First-principles data

When tetragonal ZnVZr2 (P4/mmm) (on the lattice of Ti2VZn) is calculated with PBEsol, the bulk resistivity at room temperature is 40.9 μΩ·cm. When La2RuCuC (P4/mmm) is calculated with r2SCAN, the volume is 21.7 Å^3/atom. We ran LDA on YSi2 (P6/mmm) (+0.8% uniaxial strain along [0001]) (remark: without LO-TO splitting) and found that its maximum zone-center phonon frequency (no LO-TO splitting) is 429 1/cm. When tetragonal PbOsBe (I4mm) is calculated with PBEsol, the lowest zone-center optical phonon frequency (negative if imaginary) is 69.46 1/cm. We ran HSE06 on rhombohedral Rb4STe (R-3m) and found that its computed minimum direct energy gap is 2.672 eV. We ran r2SCAN+D3(BJ) on orthorhombic Y4S3O4 (Amm2) and found that its computed bandgap is 2.41 eV. We ran HSE06 on orthorhombic Cd2STe (Pmn21) (at 0.5 GPa) and found that its unit-cell parameter a is 4.382 Å, its unit-cell parameter b is 8.809 Å, its c is 6.154 Å, its D_calc is 5.376 g/cc, its average nearest-neighbor distance ⟨d_NN⟩ is 2.612 Å and its d_min(Cd–first shell) is 2.541 Å. We ran LDA on orthorhombic Ga4AlN3O3 (Pmm2) (remark: doubtful) and found that its orientationally averaged effective hole mass (harmonic average) is 1.952 m_0.